Calculated properties

optB88-vdW predicts that orthorhombic Ba4 O1 P2 (space group Cmce) ((001) plane strained biaxially by +0.5%) has an energy relative to the unstrained cell of 0.305 meV/atom and a mean in-plane stress, positive in tension of 0.296 GPa. PET-OMAD-S+D3(BJ) (machine-learned potential) predicts that 4H-carborundum (space group P63mc) (uniaxially strained by +1.6% along [11-20]) has an energy relative to the unstrained cell of 3.600 meV/atom and a uniaxial stress, positive in tension of 7.017 GPa. PBEsol predicts that wurtzite beryllium telluride (under biaxial strain of +1.5% in the (11-20) plane, other dimensions fixed) has an energy relative to the unstrained cell of 4.083 meV/atom and a mean in-plane stress, positive in tension of 2.152 GPa. PBEsol gives orthorhombic Ba1 Lu4 O8 Pb1 (space group Amm2) ((001) plane strained biaxially by -3%) an energy relative to the unstrained cell of 18.79 meV/atom and a mean in-plane stress, positive in tension of -7.148 GPa. PBEsol predicts that Ca4MgTe5 (space group Immm) (-1% biaxial strain in the (001) plane) has an energy relative to the unstrained cell of 1.600 meV/atom and a mean in-plane stress, positive in tension of -0.864 GPa. bond-order (force field) predicts that CdTe (cadmium(II) telluride) ((110) plane strained biaxially by +1%) has an energy relative to the unstrained cell of 1.372 meV/atom and a mean in-plane stress, positive in tension of 0.642 GPa. rigid-ion Morse (force field) gives trigonal Mg2SiO4 (dimagnesium silicate) (space group P-3m1) ((0001) plane strained biaxially by +0.5%) an energy relative to the unstrained cell of 0.341 meV/atom and a mean in-plane stress, positive in tension of 1.003 GPa. LDA gives monoclinic ordered Sr0.5Ca0.5O2 (space group C2) ((001) plane strained biaxially by -3%) an energy relative to the unstrained cell of 12.37 meV/atom and a mean in-plane stress, positive in tension of -5.169 GPa. MACE-MPA-0 (machine-learned potential) predicts that Nb2VMn3 (space group P4/mmm) (+3% biaxial strain in the (110) plane) has an energy relative to the unstrained cell of 19.46 meV/atom and a mean in-plane stress, positive in tension of 7.007 GPa. r²SCAN gives cubic Be1 S4 Zn3 (space group P-43m) (uniaxially strained by +1.6% along [001]) an energy relative to the unstrained cell of 1.073 meV/atom and a uniaxial stress, positive in tension of 1.202 GPa. GFN1-xTB (tight binding) gives MnP-type nickel monosilicide (space group Pnma) (under biaxial strain of +2% in the (100) plane, other dimensions fixed) (remark: doubtful: it relaxed to a cell whose proportions differ from the given one's by over 8%) an energy relative to the unstrained cell of 6.433 meV/atom and a mean in-plane stress, positive in tension of 3.210 GPa. PET-MAD-S 1.6 (machine-learned potential) predicts that NbPt (space group Amm2) (+1% uniaxial strain along [001], other dimensions held) has an energy relative to the unstrained cell of 1.163 meV/atom and a uniaxial stress, positive in tension of 2.234 GPa. r²SCAN+SOC predicts that tetragonal Cu1 Ga1 Mg4 (space group I422) ((100) plane strained biaxially by +1.5%) (remark: doubtful) has an energy relative to the unstrained cell of 1.179 meV/atom. PET-OMat-S (machine-learned potential) predicts that trigonal In3 Pd2 (space group P-3m1) (under biaxial strain of -2.4% in the (0001) plane, other dimensions fixed) has an energy relative to the unstrained cell of 14.77 meV/atom and a mean in-plane stress, positive in tension of -5.086 GPa. PET-OMAD-S (machine-learned potential) gives monoclinic Nb1 Ta4 W1 (space group C2/m) ((010) plane strained biaxially by -1.6%) an energy relative to the unstrained cell of 4.835 meV/atom and a mean in-plane stress, positive in tension of -2.824 GPa. MS-PBEl gives Li3N (space group Pm-3m) (+1.5% uniaxial strain along [001]) an energy relative to the unstrained cell of 0.414 meV/atom and a uniaxial stress, positive in tension of 1.291 GPa. r²SCAN+D3(BJ) gives rhombohedral Al1 S1 Si1 (space group R-3m) ((0001) plane strained biaxially by +1.5%) an energy relative to the unstrained cell of 4.754 meV/atom and a mean in-plane stress, positive in tension of 2.365 GPa. PET-OMAD-S (machine-learned potential) predicts that rhombohedral SrHfO3 (strontium hafnium oxide) (space group R-3) ((0001) plane strained biaxially by -1%) has an energy relative to the unstrained cell of 2.535 meV/atom and a mean in-plane stress, positive in tension of -2.865 GPa. r²SCAN predicts that monoclinic Mg3 N4 Sn1 Sr1 (space group Cm) (under biaxial strain of +2.25% in the (001) plane, other dimensions fixed) has an energy relative to the unstrained cell of 10.35 meV/atom and a mean in-plane stress, positive in tension of 4.941 GPa. rVV10 gives rhombohedral Bi3 Sb1 Se2 Te4 (space group R3m) (uniaxially strained by +0.75% along [1-100]) an energy relative to the unstrained cell of 0.274 meV/atom and a uniaxial stress, positive in tension of 0.357 GPa. PBEsol predicts that Sr2HfPtO6 (space group C2/m) (-1.5% biaxial strain in the (001) plane) has an energy relative to the unstrained cell of 4.387 meV/atom and a mean in-plane stress, positive in tension of -3.693 GPa. LDA predicts that BeCN2 (space group I-4m2) (-2% uniaxial strain along [001]) has an energy relative to the unstrained cell of 4.989 meV/atom and a uniaxial stress, positive in tension of -8.320 GPa. GFN1-xTB (tight binding) predicts that monoclinic ordered Sn0.25Si0.375Ge0.375 (space group Pm) (uniaxially strained by +1% along [001]) has an energy relative to the unstrained cell of 0.655 meV/atom and a uniaxial stress, positive in tension of 0.829 GPa. LDA gives cubic Al1 O6 Pb2 Ta1 (space group Fm-3m) ((001) plane strained biaxially by -3%) an energy relative to the unstrained cell of 25.44 meV/atom and a mean in-plane stress, positive in tension of -12.16 GPa.